DFT results

r²SCAN predicts that TlV₃O₆ (space group P2₁/m) (remark: the magnetic order is undecided) has a largest atomic moment of 1.04 μB, a magnetisation of 0.31 T and a lead of parallel spins over the best other order of 0.0 meV per magnetic atom.
r²SCAN predicts that MnCoSn (space group P4/nmm) (remark: the magnetic order is undecided) has a largest atomic moment of 3.65 μB, a magnetisation of 1.14 T, a size of the spin polarisation at Fermi level of 11 % and a lead of parallel spins over the best other order of 3.3 meV per magnetic atom. Experimentally, MnCoSn (Ni2In type, P63/mmc) has a saturation moment per atom of 0.7 μB.